Calculated properties

hybrid DFT (HSE06) predicts that Te replacing P (Te(P)) (6-fold site) in ordered InP0.5Sb0.5 (P-1, #2) (1 in 9) has a substitution energy of -0.51 eV.

hybrid DFT (HSE06) predicts that Zn replacing W (Zn(W)) in Al5W (P6322, #182) (1 in 8) (remark: doubtful) has a substitution energy of 2.51 eV.

hybrid DFT (HSE06) gives Nb replacing vanadium (Nb(V)) (next to 4 Al, 1 Mn and 9 V) in AlMnV4 (P4/mmm, #123) (1 in 16) a substitution energy of 0.29 eV.

r²SCAN+rVV10 predicts that Fe replacing Nb (Fe(Nb)) in La2NbO5 (I4/m, #87) (1 in 4) has a substitution energy of 2.69 eV.

DFT (r2SCAN) predicts that Ag replacing Au (Ag(Au)) (12-fold site) in Au5Pd5Sr2 (Pmmm, #47) (1 in 10) has a substitution energy of 0.34 eV.

hybrid DFT (HSE06) predicts that Sb replacing Si (Sb(Si)) (next to 1 Ge and 3 Si) in ordered Si0.5Ge0.25Sn0.25 (P2/m, #10) (1 in 16) (remark: doubtful) has a substitution energy of 0.52 eV.

DFT (PBEsol) predicts that V substituting for Cd in Ag2CdSiS4 (Pmn21) (1 in 4) has a substitution energy of 0.92 eV.

DFT (PBEsol) gives Cu substituting for Ag in AgAlO2 (P63/mmc) (1 in 8) a substitution energy of -0.19 eV.

vdW-DF3-opt2 predicts that Na replacing Ca (Na(Ca)) (next to 4 Ca and 12 Pt) in Ca3InPt8 (Cm, #8) (1 in 9) (remark: doubtful: it includes the strain energy of another functional's geometry) has a substitution energy of 1.60 eV.

hybrid DFT (HSE06) gives Pt replacing Co (Pt(Co)) (next to 4 Co, 4 Ru and 4 Ta) in Co3Ru3Ta2 (P4mm, #99) (1 in 12) a substitution energy of -1.91 eV.

SevenNet-l3i5 (machine-learned potential) gives Se replacing O (Se(O)) in antiperovskite Ca3OSn (Pm-3m, #221) (1 in 7) a substitution energy of 3.36 eV.

r²SCAN+rVV10 gives Zn replacing Ga (Zn(Ga)) (site 1 of 3) in Al4Ga3N7 (Cm, #8) (1 in 6) a substitution energy of 2.76 eV.